DFT results

[transition-state theory on optB88-vdW//r²SCAN+rVV10 (no better than guessing on published processes)] Si0.5Ge0.5(100)-(2×1), with one H on each dimer atom versus amorphous HfO2 with 6.7 OH per nm², initial uptake of tetrakis(dimethylamido)hafnium after the inhibitor butanethiol (100 Pa; a full layer wherever it stays), precursor partial pressure 10 Pa (remark: r2SCAN+rVV10 missed its lab check on sticking probabilities; first steps on ideal surfaces, not a film's selectivity; one patch of a glass that a learned potential made; the limits are for a further step that takes 1 s or no time; this approach missed its lab check on selectivity; uptake on H-terminated SiGe may be too low; uptake on HfO2 may be too low): lower limit of the log10 uptake rate ratio (H-terminated SiGe to HfO2) at 150 °C = -0.7, lower limit of the log10 uptake rate ratio (H-terminated SiGe to HfO2) at 250 °C = -1.8, lower limit of the log10 uptake rate ratio (H-terminated SiGe to HfO2) at 350 °C = -2.5, log10 uptake rate ratio (H-terminated SiGe over HfO2, 150 °C, upper bound) = 2.6, log10 uptake rate ratio (H-terminated SiGe over HfO2, 250 °C, upper bound) = 3.1, log10 uptake rate ratio (H-terminated SiGe over HfO2, 350 °C, upper bound) = 3.4